Calculated properties

## orthorhombic KLiAu2S2 [Amm2], (001) plane strained biaxially by -0.8%
HSE06@PBE results
computed minimum vertical band gap: 3.014 eV

## tetragonal Ti8N5 [P-4m2], (100) plane strained biaxially by +0.75%
GFN1-xTB (tight binding) results
V/N: 11.3 Å^3/atom

## rhombohedral Ag2ClBr [R-3m], (0001) plane strained biaxially by -1.5%
GLLB-SC results
computed band gap: 2.03 eV

## rhombohedral CdZnSSe [R3m], cell parameters taken from HgZnSSe
DFT (PBEsol) results
nearest-neighbor distance averaged over all atoms: 2.438 Å
mean bond length between the Cd site and its 4 nearest neighbours: 2.555 Å

## orthorhombic Ta2O5 [Pbam], (010) plane strained biaxially by +2.4%
DFT (PBE) results
computed band gap: 2.94 eV
experiment: unstrained Ta2O5 (orthorhombic): band gap = 4.1 eV

## cubic AuGe2 [Fm-3m]
PW91+SOC results
V/N: 21.0 Å^3/atom

## tetragonal Sr2TiRuO6 [I4/m], (001) plane strained biaxially by +1.6%
DFT (PBEsol) results
strain energy: 6.803 meV per atom

## orthorhombic AlB3N4 [Imm2], pressure: 6 GPa
rev-vdW-DF2 results
remark: doubtful
hole effective mass (harmonic mean over directions): 1.114 m₀

## tetragonal Cr2Bi [I4/mmm]
DFT (PBEsol) results
remark: doubtful
V/N: 16.6 Å^3/atom

## trigonal WMo2ReS8 [P3m1], (0001) plane strained biaxially by -0.5%
PBE+D3(BJ) results
a: 3.133 Å
length of lattice vector c: 24.07 Å
mass density: 6.641 g/cm^3
nearest-neighbor distance averaged over all atoms: 2.398 Å
shortest W–neighbor distance in the first coordination shell: 2.404 Å
first-shell W bond distance (max.): 2.405 Å

## BiTeI, two-dimensional crystal
PBE+rVV10L results
lowest optical phonon frequency at Γ (imaginary shown as negative): 61.48 1/cm

## rutile NiF2 [P42/mnm]
RPBE results
remark: not the ground state
largest local spin magnetic moment μ_spin: 1.732 μB
experiment: ordered moment = 2 μB (tetragonal, for Ni, 23 K)

## monoclinic Y2ScIn3N6 [C2], +2.4% uniaxial deformation along [001], cell otherwise fixed
DFT (PBEsol) results
computed minimum vertical band gap: 1.195 eV

## orthorhombic Ca2HfSnO6 [Pmm2]
MACE-MPA-0 (machine-learned potential) results
V/N: 13.9 Å^3/atom

## B2 AlNi [Pm-3m]
EAM (force field) results
compression modulus: 100 GPa
experiment: bulk modulus = 166 GPa

## rhombohedral ZnHfO3 [R3c]
DFT (PBEsol) results
formation enthalpy: -2.73 eV/atom

## MoReS2Se2, sheet, +0.75% biaxial strain in its plane
DFT (PBEsol) results
electronic DOS in a window of about ±0.2 eV centered on the Fermi energy: 0.493 states/eV per atom
strain energy: 1.104 meV per atom
mean in-plane stress (σ_xx + σ_yy)/2 (negative in compression): 0.842 N/m

## GeSiO4 [P63]
WC results
effective mass of electrons: 0.56 m₀

## MoSn2 [P6222]
DFT (r2SCAN) results
remark: without LO-TO splitting
highest-frequency Γ mode without LO–TO splitting: 214 1/cm

## ZnTiO3 [Pm-3m], at 8 GPa
DFT (r2SCAN) results
remark: doubtful
electronic DOS in a window of about ±0.2 eV centered on the Fermi energy: 0.025 states/eV per atom

## cubic FeCoPt2 [Fm-3m]
DFT (PBEsol) results
remark: not the ground state
V/N: 13.3 Å^3/atom

## wurtzite InSb, ε_[1-100] = -0.75%, uniaxial
DFT (PBEsol) results
strain energy: 0.281 meV per atom
uniaxial normal stress (compression negative): -0.389 GPa

## orthorhombic MoOS [Cmmm]
DFT (PBEsol) results
V/N: 14.0 Å^3/atom

## cubic Pb2ZrSnO6 [Fm-3m]
hybrid DFT (HSE06) results
computed minimum vertical band gap: 3.671 eV

## orthorhombic LuHf2NbO8 [Cmm2]
DFT (PBE) results
remark: doubtful
effective mass of electrons: 1.14 m₀

## rhombohedral Au5Bi [R32]
PW91 results
compression modulus: 128 GPa

## tetragonal BaTi2HfO6 [P4/mmm], pressure: 4 GPa
DFT (r2SCAN) results
electronic DOS in a window of about ±0.2 eV centered on the Fermi energy: 0.461 states/eV per atom

## orthorhombic Y3In5N8 [Cmm2], (001) plane strained biaxially by -1.2%
PET-OMAD-S (machine-learned potential) results
strain energy: 3.990 meV per atom
average in-plane stress (σ_xx + σ_yy)/2 (tensile > 0): -4.095 GPa

## tetragonal Pb3Sc2O5F2 [I4/mmm]
DFT (r2SCAN) results
hole effective mass (harmonic mean over directions): 0.885 m₀

## monoclinic NbW2MoS5Te3 [Pm], (001) plane strained biaxially by -2%
rev-vdW-DF2 results
electronic DOS in a window of about ±0.4 eV centered on the Fermi energy: 0.376 states/eV per atom
strain energy: 9.913 meV per atom
average in-plane stress (σ_xx + σ_yy)/2 (tensile > 0): -3.915 GPa

## orthorhombic HfGeSi [Fdd2]
PET-MAD-S 1.6 (machine-learned potential) results
remark: without LO-TO splitting
highest-frequency Γ mode without LO–TO splitting: 315 1/cm

## trigonal CaGeMoO6 [P312], cell parameters taken from SrGeMoO6
HSE03 results
computed band gap: 2.92 eV